| formula | system | functional | remark | W 4f7/2 XPS peak position on a Fermi-referenced binding-energy scale calibrated with one measured line [eV] | W 4f7/2 chemical shift referenced to the substrate's own W 4f7/2 line [eV] |
|---|---|---|---|---|---|
| bare W(110) | surface W atom (bonded to 10 W, and to 2 C of the adsorbate; 0.1 Å above the adsorbate-free surface's top heavy atom) beside reacted thiophene (split into C4H4 (on W) and S (on W)), coverage 0.88 per nm² | RPBE ΔSCF on r2SCAN+rVV10 geometries | its lab check passed, but had no case like this; other products may be lower | 31.26 | -0.13 |